AlH(EtCp) adsorbed on Al/Ru-terminated RuAl(110) by rev-vdW-DF2 (remark: an adsorbate's ring lies on the surface, and has nearly left its metal; some starts fell apart, so it may be short-lived) → aluminum–hydrogen bond length in the adsorbate 1.94 angstrom